Calculated properties

crystal & symmetry & theory & bulk modulus [GPa] \\
\hline
HfTiSb & Pnma & DFT-r2SCAN & 124 \\